DFT results

formula; symmetry; system; method; remark; result; measured
SnGe8C; R3m; -; r²SCAN; -; "lattice constant a 3.945 Å; lattice constant c 48.60 Å; density 5.415 g/cm³; mean distance to the nearest neighbour 2.345 Å; shortest distance between two atoms 1.990 Å"; -
4Hc-TaSe2; P63mc; Na substituting for Ta (site 1 of 2), 1 in 12; r²SCAN; doubtful: a label or description may not fit the structure that was computed; density of states within about 0.4 eV of the Fermi level 0.547 states/eV per atom; -
SnGeSi4; Pm; -; GGA-PBEsol; -; computed gap between filled and empty levels 0.000 eV; -
RuSmGe; P4/nmm; (100) surface, t_film = 8.5 Å; GGA-PBEsol; -; work function 3.46 eV; -
MgAlScCd; I4/mmm; -; GGA-PBEsol; -; volume 19.7 Å³ per atom; -
chalcopyrite-type CuPN2; -; iridium incorporated on the copper sublattice, 1 of 10 replaced; PET-OMat-S (machine-learned potential); -; substitution energy 3.49 eV; -
Mn3Sn2Se2; R-3m; As substituting for Sn (12-fold site), 1 in 8; GGA-PBEsol; -; substitution energy 0.59 eV; -
6H-ZnS; P6_3mc; -; HSE06; -; "computed widest gap near the Fermi level 3.425 eV; computed gap between filled and empty levels 3.425 eV"; band gap = 3.84 eV (6H)